HSE06 run on W3PN2 (space group R32, no. 155) (remark: doubtful: it includes the strain energy of another functional's geometry) finished: enthalpy of mixing ΔH_mix from the P-6m2 end members WN and WP = 279.6 meV per atom